formula; symmetry; system; functional; CBM effective mass [m_0]
Sc₂TaNbO₈; P2, no. 3; uniaxially strained by +2.4% along [100]; GGA-PBEsol; 1.94